formula  symmetry  method  result
Ru2PdNiSi4  Pm  r²SCAN  average volume per atom 13.4 Å³ per atom
Hf5Ru4Co  P4/mmm, no. 123  r2SCAN+rVV10  formation enthalpy -0.74 eV/atom